DFT results

## MgFe2P2O8 (P1)
WC results
maximum spin magnetic moment on a single atom: 3.528 Bohr magnetons

## U3O8 (P-31m)
HSE06 results
maximum spin magnetic moment on a single atom: 0.908 Bohr magnetons